Calculated properties

With HISS, we obtain for cubic Ac2 Fe1 Na1 S6 (Fm3̄m, cubic) a calculated E_gap of 0.00 eV.

Calculations on trigonal S5 Se3 Ti2 W2 (P3m1, trigonal) with r2SCAN+rVV10 yield an average DOS within approximately ±0.4 eV of the Fermi level of 0.355 states/eV per atom.

Calculations on tetragonal Al2 Ru3 Ti2 W1 (P4mm, tetragonal) with HSE06 yield a calculated E_gap of 0.00 eV.

With PBEsol, we obtain for FeRhO4 (Imm2) a net spin moment of 0.00 Bohr magnetons per atom.

With PET-OMat-S (machine-learned potential), we obtain for cubic Cr6 In1 Si1 (Pm3̄, cubic) (+1% biaxial strain in the (001) plane) a strain-induced change in total energy of 2.460 meV/atom and a mean biaxial stress (tension positive) of 3.082 GPa.

With LAK, we obtain for orthorhombic Co2 Mn3 Ni7 (Pmmm, orthorhombic) (-2.25% uniaxial strain along [100]) a net spin moment of 1.58 Bohr magnetons per atom.

With EAM (force field), we obtain for orthorhombic Ag4 Au3 (Immm, orthorhombic) a VRH shear modulus G of 34.33 GPa, a Young's modulus (Voigt–Reuss–Hill average) of 94.58 GPa, a ν_VRH of 0.378, a longitudinal sound speed in the polycrystalline material of 3.474 km s⁻¹, a polycrystalline shear wave velocity of 1.541 km s⁻¹ and a θD from elastic constants of 202.2 K.

Calculations on tetragonal Cd1 Pd2 Pt5 (I4/mmm, tetragonal) with r2SCAN+SOC yield an average DOS within approximately ±0.2 eV of the Fermi level of 1.110 states/eV per atom.

With HSE06, we obtain for Cu2GaAlS4 (Ama2) an energy relative to the I4̄2m ordering of 45.84 meV/atom.

Calculations on rhombohedral As4 Ga4 Hg1 Se1 (R3m, rhombohedral) (+2.4% uniaxial strain along [1-100]) with HSE06 yield a cell volume per atom of 24.3 A^3/atom.

Calculations on ScAgGa (P-62m) with PBEsol yield a cell volume per atom of 17.9 A^3/atom.

With HSEsol, we obtain for L12 Ni₃Sn (remark: doubtful: the average over energy may be far from the value at the Fermi level itself, and can even change the other way) an average DOS within approximately ±0.2 eV of the Fermi level of 0.374 states/eV per atom.

With r2SCAN+D3(BJ), we obtain for rhombohedral Ba1 Br1 Pb1 (R3̄m, rhombohedral) a cell volume per atom of 37.4 A^3/atom.

Calculations on orthorhombic Be1 Cd2 S2 Se1 (Imm2, orthorhombic) with PBEsol yield a static dielectric constant κ of 9.7.

With WC, we obtain for trigonal Cd1 Li2 S1 Te1 (P3m1, trigonal) (+4.5% biaxial strain in the (0001) plane) an electron effective mass m* of 0.14 m0.

With HSE06+D3(BJ), we obtain for Cu4HfZrSe6 (Pm) (-0.8% uniaxial strain along [010]) a calculated E_gap of 1.01 eV.